| Compound | Space group | Case | Theory | Result |
|---|---|---|---|---|
| TaPb$_2$CGe$_2$ | #119 | - | optB88-vdW | electronic DOS in a window of about ±0.2 eV centered on the Fermi energy 0.535 states/eV per atom |
| Ru4CuAl5 | P4/mmm | - | AM05 | electronic DOS in a window of about ±0.2 eV centered on the Fermi energy 0.593 states/eV per atom |
| intermetallic Mo$_5$Ru$_3$ | #123 | on the lattice of Ta5Ru3 | r²SCAN+SOC | electronic DOS in a window of about ±0.2 eV centered on the Fermi energy 1.258 states/eV per atom |
| strontium lead phosphide (SrPbP) | #129 | at 4.5 GPa | N12 | electronic DOS in a window of about ±0.2 eV centered on the Fermi energy 0.234 states/eV per atom |
| intermetallic V$_7$Re | #139 | - | DFT (LDA) | electronic DOS in a window of about ±0.2 eV centered on the Fermi energy 1.304 states/eV per atom |
| alpha-Ta$_2$C | #164 | - | optB88-vdW | electronic DOS in a window of about ±0.2 eV centered on the Fermi energy 0.243 states/eV per atom; average band velocity magnitude at E$_F$ 4.576 10⁵ m/s |
| intermetallic ZrPd$_2$In | #225 | - | optB88-vdW | electronic DOS in a window of about ±0.2 eV centered on the Fermi energy 0.700 states/eV per atom; average band velocity magnitude at E$_F$ 4.078 10⁵ m/s |
| intermetallic AgCuAl$_2$ | #186 | - | LAK | electronic DOS in a window of about ±0.2 eV centered on the Fermi energy 0.207 states/eV per atom |
| copper mercury lead telluride (Cu$_2$HgPbTe$_4$) | #121 | - | DFT-r2SCAN | electronic DOS in a window of about ±0.2 eV centered on the Fermi energy 0.239 states/eV per atom |
| HfSn2 | Cmcm | -2.25% biaxial strain in the (001) plane, other dimensions held | optPBE-vdW | electronic DOS in a window of about ±0.2 eV centered on the Fermi energy 0.377 states/eV per atom; strain energy 13.49 meV atom⁻¹; mean in-plane stress σ$_∥$ (positive = tensile) -4.310 GPa |
| intermetallic Ti$_3$Fe$_2$Zn | #123 | at 7.5 GPa | DFT (LDA) | electronic DOS in a window of about ±0.2 eV centered on the Fermi energy 0.478 states/eV per atom |
| Hf3Pd | P4/mmm | - | DFT (LDA) | electronic DOS in a window of about ±0.2 eV centered on the Fermi energy 0.777 states/eV per atom; average band velocity magnitude at E$_F$ 3.603 10⁵ m/s |